Task: estimate the HSE06 result for the (110) surface of Ag2CdSiS2Se2 (space group Fmm2) (11.3 Å film).
Answer: surface energy 0.54 J/m2

Task: estimate the MS1 result for Ti7Cu3Al4 (space group P4mm).
Answer: density of states within about 0.4 eV of the Fermi level 0.882 states/eV per atom

Q: What does PET-OMat-S (machine-learned potential) give for Pd$_{2}$MoGe$_{3}$ (space group Pmc2$_{1}$, orthorhombic) (remark: without LO-TO splitting)?
A: The highest zone-center phonon is 261 cm-1.

Task: estimate the PBEsol result for a neutral Ga vacancy (next to 8 Al and 4 Ga) in Ga5Al7 (space group C2/m) (36-atom cell).
Answer: density of states within about 0.4 eV of the Fermi level 0.413 states/eV per atom

Task: estimate the r2SCAN result for Lu$_{2}$C$_{3}$N$_{6}$ (space group R32, rhombohedral).
Answer: elastic constant C44 28.03 GPa, Poisson's ratio (Hill average) 0.361, longitudinal speed of sound in a polycrystal 5.184 km/s, transverse speed of sound in a polycrystal 2.414 km/s and elastic Debye temperature 326.4 K

Task: estimate the PET-OMAD-S (machine-learned potential) result for a neutral C interstitial defect in W$_{13}$Ta$_{3}$ (space group Amm2, orthorhombic) (32-atom cell, Ta-rich).
Answer: formation energy 1.02 eV

Q: What does PBEsol give for the (010) surface plane of PdSr$_{2}$Ge$_{2}$ (space group C2/m, monoclinic) (8.8 Å film)?
A: The density of states within about 0.2 eV of the Fermi level is 0.484 states/eV per atom.

Task: estimate the r²SCAN+SOC result for the (010) surface of In2Al3PAs4 (space group Cm) (4.1 Å film) (remark: doubtful: it includes the strain energy of another functional's geometry).
Answer: surface energy 0.61 J/m2

Task: estimate the HSE12 result for the (100) surface plane of CaRbCl$_{3}$ (space group P4/mbm, tetragonal) (11.1 Å film).
Answer: ionization potential 8.27 eV

Task: estimate the HSE06 result for RuCo5Al6 (space group Cmmm).
Answer: density of states within about 0.4 eV of the Fermi level 0.141 states/eV per atom

Q: What does r2SCAN give for the (110) surface plane of Fe$_{2}$MoV (space group P4/mmm, tetragonal) (3.9 Å film) (remark: doubtful)?
A: The surface energy is 2.32 J/m2.

Task: estimate the optPBE-vdW result for AlMn$_{2}$O$_{6}$ (space group P$\bar{3}$1m, trigonal).
Answer: density of states within about 0.2 eV of the Fermi level 0.506 states/eV per atom, spin polarisation near the Fermi level 99.96 % and largest spin moment on one atom 2.365 μB

Task: estimate the r2SCAN result for Bi$_{2}$Sr$_{2}$O$_{5}$ (space group Pnma, orthorhombic).
Answer: formation energy -2.16 eV/atom

Task: estimate the LDA result for Hf3V2S10 (space group C2/m).
Answer: density of states within about 0.4 eV of the Fermi level 0.423 states/eV per atom, spin polarisation near the Fermi level 49.61 % and largest spin moment on one atom 0.928 μB

Q: What does HSE06 give for Rh$_{3}$LiNa$_{2}$S$_{6}$ (space group R$\bar{3}$, rhombohedral)?
A: The elastic Debye temperature is 385.3 K.

Q: What does r2SCAN give for a (100) film of Cr5Mn (about 13 Å thick ({100} on the underlying cubic axes), with Fe for the outermost Cr) (remark: doubtful)?
A: The work function is 3.91 eV.